Computed values

- H/Si(110) (initially one H atop each surface Si) with 9.6 × 10¹⁴ cm⁻² of the H replaced by F, recoil ejection of F from the surface, F atom 0.05 Å below the topmost atom, with 1 F-Si bond to the surface, 7.238 eV recoil along the outward surface normal, 1.25 nm² cell, 0 K, single trajectory: r2SCAN molecular dynamics greatest force pulling the F back 3.95 eV/Å, rise of the F at the greatest force 0.54 Å, angle of its flight from the normal (as the F comes clear) 38 degrees, kinetic energy of its lateral motion (as the F comes clear) 0.28 eV, kinetic energy of the slab (as the F comes clear) 0.37 eV, largest displacement in the slab (as the F comes clear) 0.60 Å